| crystal | method | remark | result |
|---|---|---|---|
| P4/mmm TaRu(101) on P21/m HfS3(001) | r2SCAN+rVV10 | this method failed a lab check: work of separation | work of separation 2.42 J/m² |
| cubic ZrIr<sub>3</sub>(111)/trigonal Ba<sub>5</sub>Ta<sub>4</sub>O<sub>15</sub>(0001) interface | r2SCAN+rVV10 with HSE06 band edges | this method failed a lab check: a barrier's change between two metals on one substrate | electron barrier 0.13 eV; hole barrier 4.22 eV |
| crystalline PdTc/Al<sub>2</sub>O<sub>3</sub> interface, with 2 interfacial O atoms per nm² | r2SCAN meta-GGA | a learned potential made the glass; this method failed its lab check | effective work function 5.225 eV |
| orthorhombic Cu<sub>2</sub>ZnSiS<sub>4</sub>(110)/SnSe(100) (Pnma) stack | r2SCAN+rVV10 | - | work of separation 0.34 J/m²; shortest distance across 2.64 Å; interface dipole 0.57 eV |
| hexagonal InN(0001)A/hexagonal Zr<sub>2</sub>N<sub>2</sub>S(0001) stack | r2SCAN+rVV10 | - | work of separation 1.64 J/m²; shortest distance across 2.17 Å |
| trigonal Ti<sub>2</sub>O(10-10)/orthorhombic Ta<sub>3</sub>N<sub>5</sub>(110) stack | r2SCAN+rVV10 | this method failed a lab check: work of separation | work of separation 4.18 J/m² |
| hexagonal MoS<sub>2</sub>(0001)/cubic ZnSe(110) stack | r2SCAN+rVV10 | - | work of separation 0.24 J/m²; shortest distance across 3.44 Å; interface dipole 0.05 eV |
| SrSi on Si(110), with segregated S | r2SCAN meta-GGA | - | interface energy -0.20 J/m² |
| Ge(111)–Mo<sub>3</sub>Si interface | r2SCAN with HSE06 band edges | - | electron barrier 0.67 eV; hole barrier -0.02 eV |
| tetragonal V<sub>5</sub>Si<sub>3</sub>(100)/tetragonal MgF<sub>2</sub>(100) stack | r2SCAN+rVV10 | this method failed a lab check: work of separation | work of separation 0.97 J/m² |
| largely disordered Ca/HfSiO<sub>4</sub> interface, with 2 interfacial O atoms per nm² | r2SCAN with HSE06 band edges | a learned potential made the glass; doubtful | hole barrier 5.08 eV |
| O-terminated diamond(001)–Mo<sub>2</sub>B interface | r2SCAN with HSE06 band edges | this method failed its lab check | electron barrier 2.83 eV; hole barrier 2.47 eV |